Crystal; Symmetry; System; Theory; Remark; Result
indium gallium zinc oxide; #10; Ir-on-Ga substitution, Ga and Zn ordered in rows, charge +3, spin 1/2, about Cs symmetry, nucleus: In with 6 O at 2.12 to 2.31 Å, 3.71 Å from the atom with the most spin, mean of 2 alike; PBEsol on HSE06 geometries; -; spin density integrated over the atom's Voronoi cell 0.003 electrons
P42/mnm SnO2 with [Bi_Sn] = 1.7×10²¹ cm⁻³ (6.25% of Sn sites); -; periodic dopants in the neutral charge state, lattice vectors of the r2SCAN-relaxed undoped host, spin-orbit effects omitted; TASK on r²SCAN geometries; "not checked against measurements; its carriers are neither clearly free nor bound"; "net magnetisation per impurity atom 0.97 μB; magnetisation projected onto the Bi atom 0.30 μB; magnetic moment on the nearest neighbors of Bi 0.61 μB"
hydroxylated monoclinic HfO2(-111) with 2.3×10¹⁴ terminal and 2.3×10¹⁴ bridging OH/cm²; -; etch step *Hf + *OH + HF(g) + NH3(g) → *Hf-F + H2O(g) + NH3(g) (HF turning OH into H2O, with NH3 as the proton's relay), 1.31 nm² surface cell; rev-vdW-DF2//r²SCAN+rVV10; "not checked against measurements; no saddle was found; the barrier from the intact adsorbed state is unknown"; overall activation energy with desorption included, taken as the largest climb from any state to a later one 1.76 eV
aluminium; #225; cleavage fracture on a (111) plane decorated with Mn_Al substitutional defects, Γ_Mn = 3.63 nm⁻² (1 per 4 primitive 2D cells), cell charge q = 0, cleaved between atomic planes spaced by 2.30 Å; r²SCAN+rVV10 on r²SCAN geometries; not checked against measurements; "change in rigid work of separation per Mn atom relative to the pure crystal 0.20 eV; ideal cleavage strength (rigid separation, estimated at the opening where the r2SCAN stress peaks) 15.0 GPa; relative change in peak traction compared with the pure crystal, estimated at the r2SCAN peak opening 6.9 %"
monolayer MoSe2 on a polar monolayer of CuBiP2Se6; -; 2×2 on 1×1 cells, the polar layer strained to fit, the polar layer's dipole towards MoSe2, which lies on its side with the Cu; optB86b-vdW; not checked against measurements; "energy of the valence band top measured from the vacuum level above -5.487 eV; conduction band minimum relative to the top vacuum level -4.322 eV"
second transition state in the aqueous cleavage of the Zr-O bond of Zr(OH)2F-OZr(OH)3 (a cluster model of ZrO2) by H2O2 (keeping its O-O bond); -; "3 further explicit waters, etchant at 1 mol/L, a path on which the metal first binds the new group; at this point: H transfer"; ωB97M-V/SMD//B3LYP-D4; -; "bond order (Wiberg) of the Zr–O linkage to the departing fragment 0.49; IAO charge on the central Zr atom 1.76 e; IAO charge on the leaving O -0.83 e"
a-SiO2 with an OH site density of 4.1 sites/nm²; -; "Mo(CO)6 adsorbed on a full inhibitor layer of acetic acid (bound by AcOH + OH* → C2H3O2* + H2O; 3.4 per nm²), at a gas pressure of 10 Pa, in a 1.45 nm² simulation cell"; transition-state theory on optB88-vdW//r²SCAN+rVV10; "not checked against measurements; one patch of a glass that a learned potential made; the slab has a lower form; with estimated vibrations"; log10 of the equilibrium fractional coverage by the intact molecule at 250 °C, ignoring reactions -5.2
Gd-doped polar orthorhombic Hf0.5Zr0.5O2 (Pca2₁) with Gd on 6.25% of cation sites and charge-compensating vacancies on 1.56% of O sites; -; ε_biax = -2%, (001) film, one Hf15Zr15Gd2O63 SQS, monodomain, axes: 1 long, 3 along P (P = 0 in fluorite); r²SCAN+rVV10; not checked against measurements; "piezoelectric stress coefficient e33 -1.04 C/m2; piezoelectric stress coefficient e31 -0.70 C/m2; piezoelectric stress coefficient e32 -1.80 C/m2; piezoelectric stress coefficient e15 0.00 C/m2; piezoelectric stress coefficient e24 0.78 C/m2"
molybdenum; #229; B bound to a monovacancy, vacancies in thermal equilibrium, B2H6 and H2 partial pressures of 1 bar each, neglecting compound formation; r²SCAN+rVV10 on rescaled r²SCAN geometries; not checked against measurements; "log10 of the boron solubility (atoms per host atom) at 100 °C -19.3; log10 of the boron solubility (atoms per host atom) at 400 °C -7.5"
wurtzite zinc(II) oxide; #186; Ca-on-Zn substitution, each chemical potential set to the energy per atom of the pure element; rev-vdW-DF2 with HSE06 band edges; not checked against measurements; "formation energy with the Fermi level at midgap -2.55 eV; equilibrium charge state for a mid-gap Fermi level 0.00 e"
bare TiN(100); -; "reaction [CH3S]* + Ru(tmm)(CO)3 → [CH3S]Ru(tmm)(CO)2* + CO (Ru(tmm)(CO)3 = tricarbonyl(trimethylenemethane)ruthenium) at a full inhibitor layer of methanethiol (bound by MeSH → CH3S* + ½ H2; 6.2 per nm²), 1.78 nm² cell"; r²SCAN+rVV10; not checked against measurements; ΔE_rxn (separated reactants → separated products) 1.07 eV
Ru(PF2)2(PF3)* on Ru(0001); -; -; r²SCAN+rVV10//rev-vdW-DF2; "the same calculation in rev-vdW-DF2 missed its lab check; a ligand is bound by another atom than usual"; formation energy referenced to solid Ru and gas-phase HF, PH3 and H2 -8.79 eV
gas-phase electron-impact dissociative ionization e + IrI(CO) → IrI⁺ + CO + 2e; -; -; ωB97M-V//ωB97X-D3(BJ); "not checked against measurements; a ground state's spin is unsure"; thermodynamic energy threshold E_thr at 0 K 10.89 eV
α-aluminium oxide; #167; C-on-O substitution, spin-1/2 defect with q = -1, phonon-electron scattering omitted, mean over crystal directions; PBEsol (partly with r²SCAN force constants) + T-matrix and Boltzmann transport; "the same calculation in r2SCAN missed its lab check on dopants that give free carriers; the defect's scattering is probably a little low; leaves out scattering by the defect's spin or reorientation"; "lattice heat conductivity for 1 × 10¹⁷ defects per cubic centimetre at room temperature 36.5 W/(m K); phonon heat conductivity for 1 × 10¹⁸ defects per cubic centimetre at room temperature 36.4 W/(m K); phonon contribution to the thermal conductivity at room temperature with 1 × 10¹⁹ defects per cm³ 36.2 W/(m K); lattice thermal conductivity at room temperature for a defect concentration of 1 × 10²⁰ cm⁻³ 34.0 W/(m K); phonon thermal conductivity at room temperature and a defect density of 1 × 10²¹ cm⁻³ 25.1 W/(m K)"
amorphous InGaZnO4 with an amorphous HfO2 overlayer; -; "O atom (bonded to 2 Zn at 1.87 to 1.96 Å and 1 In at 2.07 Å; 1.7 Å from the defect's centre; at the interface) at interstitial H (charge +1; 1.7 Å into the amorphous HfO2 from the interface) in a stack"; PBEsol ΔSCF on HSE06 geometries; "atoms' shifts narrowly missed their lab check; one small model of the interface"; "defect-induced shift in the O 1s binding energy of the same atom 0.49 eV; initial-state contribution to the O 1s core-level shift relative to the same atom without the defect 0.52 eV; final-state term of ΔEB(O 1s) relative to the same atom in the defect-free model -0.03 eV"
Si-N cleavage reaction in silicon nitride wet etching by aqueous HF2⁻ (model cluster Si(NH2)(OH)2-NH2); -; extra explicit waters: 3, etchant: 1 M, mechanism: associative; PBE0-D3(BJ)/SMD//B3LYP-D4; "this method missed its lab check; the change with temperature is unreliable; ωB97M-V's Si-N barriers are far below those from measured etch rates"; log10 of the pseudo-first-order Eyring rate constant per bond in s⁻¹ at 80 °C and 1 mol/L etchant 5.3